Calculated properties

We ran rev-vdW-DF2 on the reaction MoOF4* → MoOF3* + F* on Mo(111) (remark: it probably has a faster way to split) and found that its TS Mo···F distance (bond cleavage) is 2.53 angstrom, its absolute value of the transition-state imaginary frequency, frozen slab is 126 1/cm, its net atomic Bader charges summed over the adsorbate in the transition state is -2.23 e and its ZPE correction to E_a,fwd is -0.02 eV. We ran rev-vdW-DF2 on the splitting of surface-bound Mo(NH2)F into surface-bound Mo(NH2) and one fluorine adatom on the (001) face of beta-Mo2N terminated by molybdenum and nitrogen (remark: the program warned about an electronic state) and found that its TS Mo···F distance (bond cleavage) is 3.29 angstrom, its absolute value of the transition-state imaginary frequency, frozen slab is 18 1/cm, its net atomic Bader charges summed over the adsorbate in the transition state is -0.75 e and its ZPE correction to E_a,fwd is -0.02 eV.